Calculated properties

## otherwise H-covered Si(111), reaction Si3H8(g) → Si2H5* + SiH3* (dissociative adsorption) at two neighbouring top atoms (bare Si and bare Si), 1.15 nm² cell
transition-state theory on HSE06-D3(BJ)//r2SCAN+rVV10 results
remark: r2SCAN+rVV10 missed its lab check on barriers; a lower path may exist
common logarithm of the barrier-crossing frequency per free site, in s⁻¹, from the gas at 1 Torr and 400 °C: 1.2
common logarithm of the barrier-crossing frequency per free site, in s⁻¹, from the gas at 1 Torr and 600 °C: 1.2
common logarithm of the barrier-crossing frequency per free site, in s⁻¹, from the gas at 1 Torr and 800 °C: 1.3
common logarithm of the barrier-crossing frequency per free site, in s⁻¹, from the gas at 1 Torr and 1000 °C: 1.4
log10 k_ads→TS (k in s⁻¹) at 400 °C: 8.5
log10 k_ads→TS (k in s⁻¹) at 600 °C: 9.4

## amorphous SiO2 with 4.1 F per nm², etch step (*O)2SiF2 + Cl2(g) → (*O)SiClF2 + *OCl (Cl2 breaking the Si-O back bond; once the site has reacted with 1 HF), at a site where one Si atom starts bonded to F at 1.56, F at 1.57, O at 1.60, O at 1.60 Å, 1.45 nm² cell
transition-state theory on RPBE//r2SCAN+rVV10 results
remark: r2SCAN+rVV10 missed its lab check on barriers; a lower path may exist; one patch of a glass that a learned potential made; one site of one small amorphous model; the surface is metastable, as it has a lower form
log10 of the gas-surface reaction rate per open site in s⁻¹ at 1 Torr and 25 °C, gas phase as the initial state: -63.7
log10 of the gas-surface reaction rate per open site in s⁻¹ at 1 Torr and 250 °C, gas phase as the initial state: -35.8
log10 of the gas-surface reaction rate per open site in s⁻¹ at 1 Torr and 600 °C, gas phase as the initial state: -20.8

## adsorbate-free InSb(110), reaction Si2H6(g) → SiH3* + SiH3* (dissociative adsorption; SiH3 goes to the In atom and SiH3 to the Sb atom) at two bonded surface atoms (bare In and bare Sb), 1.80 nm² cell
transition-state theory on rev-vdW-DF2//r2SCAN+rVV10 results
remark: r2SCAN+rVV10 missed its lab check on barriers
common logarithm of the barrier-crossing frequency per free site, in s⁻¹, from the gas at 1 Torr and 300 °C: -8.0
common logarithm of the barrier-crossing frequency per free site, in s⁻¹, from the gas at 1 Torr and 400 °C: -6.4
common logarithm of the barrier-crossing frequency per free site, in s⁻¹, from the gas at 1 Torr and 500 °C: -5.2
log10 k_ads→TS (k in s⁻¹) at 300 °C: -1.0
log10 k_ads→TS (k in s⁻¹) at 400 °C: 1.0
log10 k_ads→TS (k in s⁻¹) at 500 °C: 2.5

## Cl-covered Ge(111), reaction BH3(g) + Cl* → BH2* + HCl(g) (exchange with a surface group; the two bonds swap partners) at a surface Ge atom, 1.25 nm² cell
transition-state theory on r2SCAN+rVV10 results
remark: not checked against measurements
common logarithm of the barrier-crossing frequency per free site, in s⁻¹, from the gas at 1 Torr and 300 °C: -12.6
common logarithm of the barrier-crossing frequency per free site, in s⁻¹, from the gas at 1 Torr and 400 °C: -10.4
common logarithm of the barrier-crossing frequency per free site, in s⁻¹, from the gas at 1 Torr and 500 °C: -8.8

## F-covered Si0.5Ge0.5(100) surface (2×1, 1 F on each dimer atom), etch step F2(g) → F (on a further Ge) + F (on the site's neighbour Si and a further Ge), with the surface's Si-Ge parted (the first reaction of F2 near the Si-Si back bond of (*Si)2SiF2; once the site has reacted with 1 F2), near the site: one Si that starts bonded to Si at 2.33, Ge at 2.39, Ge at 2.39 and Ge at 2.40 Å, 1.22 nm² cell
transition-state theory on r2SCAN+rVV10 results
remark: this method missed its lab check on barriers; another bond may react more easily; one random arrangement of the alloy
log10 of the elementary-step rate per free surface site in s⁻¹ from the gas at p = 1 Torr and T = 250 °C: 4.5
log10 of the elementary-step rate per free surface site in s⁻¹ from the gas at p = 1 Torr and T = 600 °C: 4.2
log10 of the elementary-step rate constant in s⁻¹ from the adsorbed state at T = 25 °C: 11.7
log10 of the elementary-step rate constant in s⁻¹ from the adsorbed state at T = 250 °C: 12.1

## bare InP film surface, (110) orientation, reaction H2 → H* + H* (dissociative adsorption), 1.47 nm² cell
transition-state theory on rev-vdW-DF2//r2SCAN+rVV10 results
remark: r2SCAN+rVV10 missed its lab check on barriers
common logarithm of the barrier-crossing frequency per free site, in s⁻¹, from the gas at 1 Torr and 100 °C: -14.5
common logarithm of the barrier-crossing frequency per free site, in s⁻¹, from the gas at 1 Torr and 200 °C: -10.6
common logarithm of the barrier-crossing frequency per free site, in s⁻¹, from the gas at 1 Torr and 300 °C: -8.1
common logarithm of the barrier-crossing frequency per free site, in s⁻¹, from the gas at 1 Torr and 400 °C: -6.2

## clean InAs(001)-β2(2×4), reaction PH3(g) → PH2* + H* (dissociative adsorption; PH2 goes to the In atom and H to the As atom) at a threefold atom at the trench's edge and the dimer atom that it bears (bare In and bare As), 2.96 nm² cell
transition-state theory on r2SCAN+rVV10 results
remark: this method missed its lab check on barriers
common logarithm of the barrier-crossing frequency per free site, in s⁻¹, from the gas at 1 Torr and 400 °C: -1.2
common logarithm of the barrier-crossing frequency per free site, in s⁻¹, from the gas at 1 Torr and 550 °C: -0.5
common logarithm of the barrier-crossing frequency per free site, in s⁻¹, from the gas at 1 Torr and 700 °C: 0.1
log10 k_ads→TS (k in s⁻¹) at 400 °C: 3.9
log10 k_ads→TS (k in s⁻¹) at 550 °C: 5.4
log10 k_ads→TS (k in s⁻¹) at 700 °C: 6.4

## fluorinated hexagonal wurtzite (P6_3mc) ZnO(10-10) with 11.9 F/nm², ligand transfer F* + CH3COOH → CH3COO* + HF, which hands CH3COO to a top Zn atom (originally bonded to 4 F and 1 O), 1.34 nm² cell
transition-state theory on HSE06-D3(BJ)//r2SCAN+rVV10 results
remark: r2SCAN+rVV10 missed its lab check on barriers; a lower path may exist; the products lie above the transition state; the surface is metastable, as it has a lower form
log10 of the gas-surface reaction rate per open site in s⁻¹ at 1 Torr and 350 °C, gas phase as the initial state: 4.0
log10 k_ads→TS (s⁻¹) at 150 °C, adsorbed state as reactant: 6.5
log10 k_ads→TS (s⁻¹) at 250 °C, adsorbed state as reactant: 7.7
log10 k_ads→TS (s⁻¹) at 350 °C, adsorbed state as reactant: 8.5